Relaxed structures from a DFT study of MoCl5 adsorbed on bare rutile SnO2(110)

They can include metastable forms and reference structures, such as a clean host or a free molecule. Learned potentials proposed many of the starting structures, and made any amorphous part.

A slab (Cl5MoO96Sn48, net moment 1 μB), relaxed in r2SCAN+rVV10 with the first 72 atoms held:
150
Lattice="11.7086 0 0 4.0184 10.9974 0 0 0 34" pbc="T T F"
O 7.163 0.916 5
O 9.784 2.749 5
O 12.405 4.582 5
O 3.318 6.415 5
O 5.939 8.248 5
O 8.56 10.081 5
Sn 5.852 0 6.164
Sn 8.473 1.833 6.164
Sn 11.095 3.666 6.164
Sn 13.716 5.498 6.164
Sn 4.628 7.331 6.164
Sn 7.25 9.164 6.164
O 9.682 0.104 6.285
O 4.644 1.728 6.286
O 12.303 1.937 6.285
O 7.265 3.561 6.286
O 3.216 3.77 6.285
O 9.886 5.394 6.286
O 5.837 5.603 6.285
O 12.507 7.226 6.286
O 8.458 7.436 6.285
O 3.42 9.059 6.286
O 11.079 9.269 6.285
O 6.041 10.892 6.286
Sn 11.706 0 6.57
Sn 2.619 1.833 6.57
Sn 5.24 3.666 6.57
Sn 7.861 5.498 6.57
Sn 10.482 7.331 6.57
Sn 13.104 9.164 6.57
O 7.163 0.916 7.616
O 9.784 2.749 7.616
O 12.405 4.582 7.616
O 3.318 6.415 7.616
O 5.939 8.248 7.616
O 8.56 10.08 7.616
O 11.706 0 8.556
O 2.619 1.833 8.556
O 5.24 3.666 8.556
O 7.861 5.499 8.556
O 10.482 7.332 8.556
O 13.103 9.165 8.556
Sn 7.163 0.916 9.634
Sn 9.784 2.749 9.634
Sn 12.405 4.582 9.634
Sn 3.317 6.415 9.634
Sn 5.939 8.248 9.634
Sn 8.56 10.081 9.634
O 9.226 0.756 9.745
O 5.099 1.077 9.744
O 11.848 2.589 9.745
O 7.72 2.91 9.744
O 2.76 4.421 9.745
O 10.341 4.743 9.744
O 5.381 6.254 9.745
O 12.962 6.576 9.744
O 8.002 8.087 9.745
O 3.875 8.409 9.744
O 10.623 9.92 9.745
O 6.496 10.242 9.744
Sn 1.308 0.916 9.898
Sn 3.929 2.749 9.898
Sn 6.551 4.582 9.898
Sn 9.172 6.415 9.898
Sn 11.793 8.248 9.898
Sn 14.414 10.081 9.898
O 11.706 0 11.166
O 2.619 1.833 11.166
O 5.24 3.666 11.166
O 7.861 5.498 11.166
O 10.482 7.331 11.166
O 13.104 9.164 11.166
O 7.152 0.929 11.716
O 9.797 2.776 11.724
O 3.306 6.379 11.749
O 5.932 8.216 11.718
O 8.556 10.096 11.717
O 12.435 4.576 11.759
Sn 8.484 1.836 12.964
Sn 4.607 7.316 13.013
Sn 7.244 9.16 12.969
Sn 9.873 10.995 12.991
O 9.642 0.16 13.128
O 12.259 1.979 13.142
Sn 11.119 3.681 13.051
O 9.932 5.348 13.122
Sn 13.707 5.495 13.107
O 8.425 7.501 13.114
O 3.453 9.002 13.132
O 11.039 9.331 13.131
O 6.074 10.826 13.098
O 4.686 1.677 13.164
Sn 2.604 1.818 13.208
O 7.295 3.508 13.166
Sn 5.242 3.662 13.23
O 3.194 3.807 13.211
Sn 7.88 5.508 13.199
O 5.805 5.641 13.185
O 12.543 7.182 13.158
Sn 10.489 7.334 13.257
Sn 13.104 9.165 13.252
Sn 15.721 10.987 13.252
O 7.163 0.923 14.324
O 9.746 2.741 14.317
O 5.95 8.264 14.31
O 8.553 10.092 14.334
O 12.394 4.573 14.435
O 3.339 6.431 14.391
O 2.604 1.706 15.208
O 7.935 5.542 15.198
O 5.286 3.605 15.324
O 10.46 7.377 15.273
O 13.08 9.22 15.268
O 4.023 10.946 15.27
Sn 7.175 0.894 16.304
Sn 9.779 2.743 16.3
Sn 5.953 8.252 16.29
Sn 8.559 10.084 16.32
O 11.783 2.575 16.439
O 2.787 4.426 16.427
O 5.412 6.28 16.424
Sn 3.336 6.401 16.442
Sn 3.829 2.688 16.501
Sn 6.652 4.646 16.482
Sn 12.398 4.568 16.548
O 10.304 4.671 16.482
O 13.023 6.538 16.48
O 9.178 0.821 16.624
O 5.146 1.069 16.63
O 7.708 2.858 16.612
O 7.97 8.137 16.606
O 3.96 8.358 16.583
O 10.569 9.983 16.627
O 6.545 10.192 16.627
Sn 1.263 0.901 16.728
Sn 9.21 6.419 16.732
Sn 11.821 8.222 16.708
Sn 14.422 10.06 16.719
O 2.648 1.847 17.826
O 7.808 5.485 17.834
O 10.493 7.346 17.893
O 13.109 9.156 17.883
O 15.71 10.984 17.908
O 5.175 3.832 17.955
Cl 12.297 4.474 18.901
Cl 3.655 6.237 18.985
Mo 5.068 4.226 19.703
Cl 6.393 2.464 20.288
Cl 3.339 3.547 20.892
Cl 6.256 5.704 20.861

A slab (Cl5MoO96Sn48, net moment 1 μB), relaxed in r2SCAN+rVV10 with the first 72 atoms held:
150
Lattice="11.7086 0 0 4.0184 10.9974 0 0 0 34" pbc="T T F"
O 7.163 0.916 5
O 9.784 2.749 5
O 12.405 4.582 5
O 3.318 6.415 5
O 5.939 8.248 5
O 8.56 10.081 5
Sn 5.852 0 6.164
Sn 8.473 1.833 6.164
Sn 11.095 3.666 6.164
Sn 13.716 5.498 6.164
Sn 4.628 7.331 6.164
Sn 7.25 9.164 6.164
O 9.682 0.104 6.285
O 4.644 1.728 6.286
O 12.303 1.937 6.285
O 7.265 3.561 6.286
O 3.216 3.77 6.285
O 9.886 5.394 6.286
O 5.837 5.603 6.285
O 12.507 7.226 6.286
O 8.458 7.436 6.285
O 3.42 9.059 6.286
O 11.079 9.269 6.285
O 6.041 10.892 6.286
Sn 11.706 0 6.57
Sn 2.619 1.833 6.57
Sn 5.24 3.666 6.57
Sn 7.861 5.498 6.57
Sn 10.482 7.331 6.57
Sn 13.104 9.164 6.57
O 7.163 0.916 7.616
O 9.784 2.749 7.616
O 12.405 4.582 7.616
O 3.318 6.415 7.616
O 5.939 8.248 7.616
O 8.56 10.08 7.616
O 11.706 0 8.556
O 2.619 1.833 8.556
O 5.24 3.666 8.556
O 7.861 5.499 8.556
O 10.482 7.332 8.556
O 13.103 9.165 8.556
Sn 7.163 0.916 9.634
Sn 9.784 2.749 9.634
Sn 12.405 4.582 9.634
Sn 3.317 6.415 9.634
Sn 5.939 8.248 9.634
Sn 8.56 10.081 9.634
O 9.226 0.756 9.745
O 5.099 1.077 9.744
O 11.848 2.589 9.745
O 7.72 2.91 9.744
O 2.76 4.421 9.745
O 10.341 4.743 9.744
O 5.381 6.254 9.745
O 12.962 6.576 9.744
O 8.002 8.087 9.745
O 3.875 8.409 9.744
O 10.623 9.92 9.745
O 6.496 10.242 9.744
Sn 1.308 0.916 9.898
Sn 3.929 2.749 9.898
Sn 6.551 4.582 9.898
Sn 9.172 6.415 9.898
Sn 11.793 8.248 9.898
Sn 14.414 10.081 9.898
O 11.706 0 11.166
O 2.619 1.833 11.166
O 5.24 3.666 11.166
O 7.861 5.498 11.166
O 10.482 7.331 11.166
O 13.104 9.164 11.166
O 7.194 0.911 11.718
O 9.822 2.747 11.749
O 3.287 6.412 11.724
O 5.93 8.262 11.716
O 8.546 10.089 11.717
O 12.4 4.552 11.759
Sn 5.857 0.003 12.969
Sn 8.495 1.846 13.013
Sn 4.621 7.322 12.964
Sn 7.25 9.161 12.991
O 4.694 1.674 13.098
O 7.307 3.509 13.132
Sn 11.101 3.672 13.107
O 3.191 3.826 13.142
Sn 13.693 5.48 13.051
O 5.798 5.659 13.128
O 12.533 7.167 13.122
O 8.413 7.495 13.131
O 11.028 9.322 13.114
O 9.657 0.147 13.185
Sn 2.638 1.841 13.208
O 12.275 1.97 13.21
O 9.915 5.344 13.158
O 3.458 9.013 13.166
Sn 13.088 9.15 13.199
O 6.074 10.835 13.164
Sn 4.019 10.994 13.23
Sn 5.251 3.665 13.251
Sn 7.86 5.498 13.252
Sn 10.477 7.326 13.257
O 7.143 0.911 14.31
O 3.338 6.448 14.317
O 5.932 8.249 14.324
O 8.552 10.091 14.334
O 9.762 2.734 14.391
O 12.417 4.588 14.435
O 2.743 1.802 15.208
O 13.037 9.11 15.198
O 5.285 3.641 15.269
O 7.817 5.539 15.268
O 10.447 7.368 15.273
O 4.057 10.933 15.324
Sn 7.154 0.904 16.289
Sn 3.325 6.417 16.3
Sn 5.955 8.228 16.304
Sn 8.557 10.082 16.32
O 9.192 0.736 16.424
O 11.833 2.565 16.426
Sn 9.791 2.727 16.442
O 2.795 4.477 16.438
Sn 1.4 0.989 16.501
Sn 12.42 4.583 16.547
O 10.355 4.672 16.48
O 13.042 6.585 16.482
Sn 14.319 10.007 16.482
O 5.128 1.014 16.627
O 7.738 2.813 16.583
O 5.336 6.321 16.623
O 7.961 8.16 16.627
O 3.927 8.402 16.612
O 10.588 9.967 16.606
O 6.487 10.194 16.63
Sn 3.959 2.786 16.728
Sn 6.567 4.567 16.718
Sn 9.186 6.379 16.708
Sn 11.776 8.213 16.732
O 2.595 1.81 17.826
O 13.135 9.209 17.834
O 5.257 3.675 17.907
O 7.866 5.49 17.883
O 10.464 7.326 17.893
O 11.572 0.118 17.954
Cl 12.544 4.647 18.9
Cl 9.836 2.371 18.985
Mo 11.242 0.355 19.703
Cl 4.755 9.505 20.286
Cl 0.763 1.747 20.893
Cl 13.466 10.741 20.861

A slab (Cl5MoO96Sn48, net moment 1 μB), relaxed in r2SCAN+rVV10 with the first 72 atoms held:
150
Lattice="11.7086 0 0 4.0184 10.9974 0 0 0 34" pbc="T T F"
O 7.163 0.916 5
O 9.784 2.749 5
O 12.405 4.582 5
O 3.318 6.415 5
O 5.939 8.248 5
O 8.56 10.081 5
Sn 5.852 0 6.164
Sn 8.473 1.833 6.164
Sn 11.095 3.666 6.164
Sn 13.716 5.498 6.164
Sn 4.628 7.331 6.164
Sn 7.25 9.164 6.164
O 9.682 0.104 6.285
O 4.644 1.728 6.286
O 12.303 1.937 6.285
O 7.265 3.561 6.286
O 3.216 3.77 6.285
O 9.886 5.394 6.286
O 5.837 5.603 6.285
O 12.507 7.226 6.286
O 8.458 7.436 6.285
O 3.42 9.059 6.286
O 11.079 9.269 6.285
O 6.041 10.892 6.286
Sn 11.706 0 6.57
Sn 2.619 1.833 6.57
Sn 5.24 3.666 6.57
Sn 7.861 5.498 6.57
Sn 10.482 7.331 6.57
Sn 13.104 9.164 6.57
O 7.163 0.916 7.616
O 9.784 2.749 7.616
O 12.405 4.582 7.616
O 3.318 6.415 7.616
O 5.939 8.248 7.616
O 8.56 10.08 7.616
O 11.706 0 8.556
O 2.619 1.833 8.556
O 5.24 3.666 8.556
O 7.861 5.499 8.556
O 10.482 7.332 8.556
O 13.103 9.165 8.556
Sn 7.163 0.916 9.634
Sn 9.784 2.749 9.634
Sn 12.405 4.582 9.634
Sn 3.317 6.415 9.634
Sn 5.939 8.248 9.634
Sn 8.56 10.081 9.634
O 9.226 0.756 9.745
O 5.099 1.077 9.744
O 11.848 2.589 9.745
O 7.72 2.91 9.744
O 2.76 4.421 9.745
O 10.341 4.743 9.744
O 5.381 6.254 9.745
O 12.962 6.576 9.744
O 8.002 8.087 9.745
O 3.875 8.409 9.744
O 10.623 9.92 9.745
O 6.496 10.242 9.744
Sn 1.308 0.916 9.898
Sn 3.929 2.749 9.898
Sn 6.551 4.582 9.898
Sn 9.172 6.415 9.898
Sn 11.793 8.248 9.898
Sn 14.414 10.081 9.898
O 11.706 0 11.166
O 2.619 1.833 11.166
O 5.24 3.666 11.166
O 7.861 5.498 11.166
O 10.482 7.331 11.166
O 13.104 9.164 11.166
O 7.133 0.913 11.724
O 9.775 2.764 11.716
O 12.391 4.591 11.717
O 3.349 6.411 11.718
O 5.976 8.246 11.749
O 8.555 10.051 11.759
Sn 8.466 1.824 12.964
Sn 11.095 3.663 12.991
Sn 2.012 5.502 12.969
Sn 4.65 7.346 13.013
O 9.642 0.161 13.127
O 4.67 1.669 13.123
O 12.258 1.997 13.131
O 3.165 3.824 13.114
O 12.557 7.173 13.099
O 3.462 9.009 13.133
Sn 7.255 9.171 13.107
O 11.055 9.325 13.141
Sn 9.847 10.979 13.051
O 7.303 3.515 13.166
Sn 5.224 3.652 13.199
O 9.918 5.336 13.164
Sn 7.863 5.496 13.23
O 5.811 5.647 13.184
Sn 10.501 7.341 13.208
O 8.43 7.469 13.21
O 6.07 10.844 13.159
Sn 11.704 0 13.252
Sn 2.613 1.828 13.257
Sn 13.114 9.165 13.252
O 7.183 0.95 14.317
O 9.777 2.751 14.324
O 12.396 4.593 14.334
O 3.298 6.411 14.31
O 5.916 8.234 14.391
O 8.572 10.088 14.435
O 5.173 3.613 15.198
O 10.605 7.303 15.208
O 11.662 0.042 15.268
O 2.583 1.871 15.273
O 7.901 5.436 15.324
O 13.148 9.141 15.27
Sn 7.169 0.919 16.3
Sn 9.799 2.731 16.304
Sn 12.402 4.585 16.32
Sn 3.308 6.404 16.29
O 5.346 6.236 16.425
O 7.988 8.065 16.427
Sn 5.945 8.227 16.441
O 10.658 9.977 16.439
O 5.177 1.088 16.48
Sn 6.455 4.51 16.482
Sn 9.262 6.489 16.501
Sn 8.575 10.084 16.547
O 6.51 10.172 16.479
O 9.181 0.824 16.624
O 11.806 2.662 16.627
O 7.771 2.904 16.611
O 2.724 4.47 16.606
O 10.331 4.697 16.63
O 12.991 6.514 16.626
O 3.893 8.313 16.584
Sn 1.322 0.882 16.708
Sn 3.912 2.716 16.732
Sn 11.822 8.286 16.728
Sn 14.43 10.067 16.719
O 5.271 3.711 17.834
O 10.458 7.311 17.827
O 2.6 1.829 17.893
O 13.12 9.175 17.908
O 4.02 10.99 17.883
O 7.728 5.617 17.955
Cl 8.698 10.148 18.9
Cl 5.992 7.87 18.986
Mo 7.397 5.855 19.704
Cl 8.598 4.005 20.286
Cl 5.601 5.244 20.86
Cl 8.627 7.244 20.896

A slab (Cl5MoO96Sn48, net moment 1 μB), relaxed in r2SCAN+rVV10 with the first 72 atoms held:
150
Lattice="11.7086 0 0 4.0184 10.9974 0 0 0 34" pbc="T T F"
O 7.163 0.916 5
O 9.784 2.749 5
O 12.405 4.582 5
O 3.318 6.415 5
O 5.939 8.248 5
O 8.56 10.081 5
Sn 5.852 0 6.164
Sn 8.473 1.833 6.164
Sn 11.095 3.666 6.164
Sn 13.716 5.498 6.164
Sn 4.628 7.331 6.164
Sn 7.25 9.164 6.164
O 9.682 0.104 6.285
O 4.644 1.728 6.286
O 12.303 1.937 6.285
O 7.265 3.561 6.286
O 3.216 3.77 6.285
O 9.886 5.394 6.286
O 5.837 5.603 6.285
O 12.507 7.226 6.286
O 8.458 7.436 6.285
O 3.42 9.059 6.286
O 11.079 9.269 6.285
O 6.041 10.892 6.286
Sn 11.706 0 6.57
Sn 2.619 1.833 6.57
Sn 5.24 3.666 6.57
Sn 7.861 5.498 6.57
Sn 10.482 7.331 6.57
Sn 13.104 9.164 6.57
O 7.163 0.916 7.616
O 9.784 2.749 7.616
O 12.405 4.582 7.616
O 3.318 6.415 7.616
O 5.939 8.248 7.616
O 8.56 10.08 7.616
O 11.706 0 8.556
O 2.619 1.833 8.556
O 5.24 3.666 8.556
O 7.861 5.499 8.556
O 10.482 7.332 8.556
O 13.103 9.165 8.556
Sn 7.163 0.916 9.634
Sn 9.784 2.749 9.634
Sn 12.405 4.582 9.634
Sn 3.317 6.415 9.634
Sn 5.939 8.248 9.634
Sn 8.56 10.081 9.634
O 9.226 0.756 9.745
O 5.099 1.077 9.744
O 11.848 2.589 9.745
O 7.72 2.91 9.744
O 2.76 4.421 9.745
O 10.341 4.743 9.744
O 5.381 6.254 9.745
O 12.962 6.576 9.744
O 8.002 8.087 9.745
O 3.875 8.409 9.744
O 10.623 9.92 9.745
O 6.496 10.242 9.744
Sn 1.308 0.916 9.898
Sn 3.929 2.749 9.898
Sn 6.551 4.582 9.898
Sn 9.172 6.415 9.898
Sn 11.793 8.248 9.898
Sn 14.414 10.081 9.898
O 11.706 0 11.166
O 2.619 1.833 11.166
O 5.24 3.666 11.166
O 7.861 5.498 11.166
O 10.482 7.331 11.166
O 13.104 9.164 11.166
O 7.213 0.903 11.74
O 12.393 4.543 11.716
O 3.333 6.461 11.723
O 8.537 10.079 11.727
O 9.793 2.704 11.757
O 5.917 8.271 11.753
Sn 2.01 5.496 12.94
Sn 5.863 0.003 12.983
Sn 11.075 3.653 13.045
O 4.699 1.682 13.091
Sn 8.476 1.834 13.097
O 7.301 3.506 13.14
O 3.19 3.834 13.097
O 9.919 5.333 13.115
O 5.799 5.656 13.145
O 12.535 7.16 13.087
Sn 4.649 7.34 13.068
O 8.414 7.485 13.136
Sn 7.236 9.151 13.051
O 11.033 9.309 13.118
Sn 0.01 0.006 13.231
O 9.664 0.135 13.248
Sn 2.651 1.847 13.197
O 12.279 1.979 13.206
Sn 10.471 7.317 13.226
O 3.453 9.026 13.23
Sn 13.081 9.14 13.19
O 6.069 10.851 13.189
Sn 5.248 3.666 13.253
Sn 7.861 5.493 13.252
O 12.439 4.601 14.305
O 3.278 6.407 14.313
O 8.556 10.116 14.308
O 7.136 0.892 14.377
O 9.793 2.756 14.418
O 5.93 8.26 14.44
O 2.761 1.898 15.197
O 10.472 7.279 15.23
O 13.011 9.03 15.202
O 5.232 3.659 15.271
O 7.861 5.485 15.259
O 0.069 0.004 15.378
Sn 12.417 4.585 16.29
Sn 3.314 6.396 16.295
Sn 8.555 10.082 16.289
O 9.243 0.726 16.387
Sn 7.18 0.872 16.423
O 11.893 2.607 16.424
Sn 14.33 10.001 16.362
Sn 1.479 1.033 16.477
O 7.731 2.813 16.51
Sn 9.788 2.762 16.501
O 10.431 4.729 16.473
O 5.299 6.272 16.501
O 8.008 8.163 16.495
O 3.815 8.377 16.495
O 10.578 9.911 16.46
O 6.522 10.262 16.489
O 2.719 4.467 16.609
O 13.006 6.541 16.626
Sn 5.944 8.235 16.55
Sn 11.692 8.177 16.642
O 5.135 0.993 16.653
Sn 6.562 4.565 16.698
Sn 9.152 6.396 16.702
Sn 3.998 2.77 16.751
O 13.025 9.256 17.77
O 2.603 1.842 17.853
O 5.275 3.676 17.918
O 7.852 5.492 17.863
O 10.46 7.315 17.886
O 15.085 10.746 18.379
Cl 9.989 2.744 18.857
Cl 5.838 8.37 18.898
Cl 7.5 0.459 19.071
Mo 13.68 10.378 19.341
Cl 13.956 8.394 20.363
Cl 9.853 0.444 21.331

A slab (Cl5MoO96Sn48, net moment 1 μB), relaxed in r2SCAN+rVV10 with the first 72 atoms held:
150
Lattice="11.7086 0 0 4.0184 10.9974 0 0 0 34" pbc="T T F"
O 7.163 0.916 5
O 9.784 2.749 5
O 12.405 4.582 5
O 3.318 6.415 5
O 5.939 8.248 5
O 8.56 10.081 5
Sn 5.852 0 6.164
Sn 8.473 1.833 6.164
Sn 11.095 3.666 6.164
Sn 13.716 5.498 6.164
Sn 4.628 7.331 6.164
Sn 7.25 9.164 6.164
O 9.682 0.104 6.285
O 4.644 1.728 6.286
O 12.303 1.937 6.285
O 7.265 3.561 6.286
O 3.216 3.77 6.285
O 9.886 5.394 6.286
O 5.837 5.603 6.285
O 12.507 7.226 6.286
O 8.458 7.436 6.285
O 3.42 9.059 6.286
O 11.079 9.269 6.285
O 6.041 10.892 6.286
Sn 11.706 0 6.57
Sn 2.619 1.833 6.57
Sn 5.24 3.666 6.57
Sn 7.861 5.498 6.57
Sn 10.482 7.331 6.57
Sn 13.104 9.164 6.57
O 7.163 0.916 7.616
O 9.784 2.749 7.616
O 12.405 4.582 7.616
O 3.318 6.415 7.616
O 5.939 8.248 7.616
O 8.56 10.08 7.616
O 11.706 0 8.556
O 2.619 1.833 8.556
O 5.24 3.666 8.556
O 7.861 5.499 8.556
O 10.482 7.332 8.556
O 13.103 9.165 8.556
Sn 7.163 0.916 9.634
Sn 9.784 2.749 9.634
Sn 12.405 4.582 9.634
Sn 3.317 6.415 9.634
Sn 5.939 8.248 9.634
Sn 8.56 10.081 9.634
O 9.226 0.756 9.745
O 5.099 1.077 9.744
O 11.848 2.589 9.745
O 7.72 2.91 9.744
O 2.76 4.421 9.745
O 10.341 4.743 9.744
O 5.381 6.254 9.745
O 12.962 6.576 9.744
O 8.002 8.087 9.745
O 3.875 8.409 9.744
O 10.623 9.92 9.745
O 6.496 10.242 9.744
Sn 1.308 0.916 9.898
Sn 3.929 2.749 9.898
Sn 6.551 4.582 9.898
Sn 9.172 6.415 9.898
Sn 11.793 8.248 9.898
Sn 14.414 10.081 9.898
O 11.706 0 11.166
O 2.619 1.833 11.166
O 5.24 3.666 11.166
O 7.861 5.498 11.166
O 10.482 7.331 11.166
O 13.104 9.164 11.166
O 7.112 0.93 11.74
O 9.806 2.751 11.727
O 3.301 6.37 11.723
O 5.95 8.288 11.716
O 12.425 4.56 11.753
O 8.55 10.127 11.758
Sn 4.624 7.335 12.939
Sn 8.461 1.83 12.983
Sn 7.267 9.178 13.045
O 9.626 0.151 13.09
O 7.31 3.521 13.119
Sn 11.107 3.68 13.051
O 9.928 5.346 13.136
Sn 13.693 5.491 13.068
O 5.808 5.67 13.087
O 12.544 7.175 13.145
O 8.424 7.498 13.115
O 3.444 8.997 13.097
O 11.042 9.325 13.14
Sn 9.867 10.996 13.097
O 4.66 1.698 13.249
Sn 2.606 1.827 13.231
O 12.274 1.98 13.188
Sn 5.262 3.69 13.189
O 3.182 3.805 13.229
Sn 7.872 5.513 13.225
O 6.064 10.852 13.206
Sn 15.692 10.984 13.197
Sn 10.482 7.338 13.252
Sn 13.095 9.165 13.253
O 9.787 2.714 14.308
O 3.356 6.424 14.313
O 5.904 8.23 14.305
O 7.189 0.941 14.377
O 12.413 4.571 14.44
O 8.55 10.075 14.419
O 5.332 3.801 15.201
O 7.871 5.552 15.23
O 15.581 10.933 15.197
O 10.482 7.346 15.259
O 13.111 9.172 15.271
O 2.547 1.829 15.378
Sn 9.788 2.748 16.289
Sn 3.32 6.435 16.295
Sn 5.925 8.245 16.29
Sn 7.144 0.962 16.424
O 5.08 1.107 16.389
Sn 4.012 2.83 16.361
O 6.45 10.223 16.424
Sn 1.136 0.801 16.478
O 11.821 2.568 16.49
O 7.764 2.92 16.46
O 2.819 4.453 16.495
O 10.334 4.668 16.495
O 13.044 6.559 16.501
O 7.912 8.101 16.472
O 10.611 10.017 16.51
Sn 8.555 10.069 16.501
Sn 12.399 4.596 16.55
Sn 6.65 4.654 16.642
O 5.337 6.29 16.626
O 3.915 8.364 16.609
O 9.189 0.841 16.655
Sn 9.191 6.435 16.701
Sn 11.78 8.266 16.698
Sn 14.345 10.061 16.752
O 5.317 3.576 17.77
O 7.882 5.516 17.886
O 10.491 7.338 17.863
O 13.068 9.154 17.918
O 4.031 10.988 17.854
O 3.258 2.082 18.379
Cl 12.504 4.461 18.898
Cl 8.354 10.082 18.857
Cl 6.824 1.374 19.069
Mo 4.663 2.453 19.34
Cl 4.388 4.437 20.363
Cl 4.47 1.389 21.329
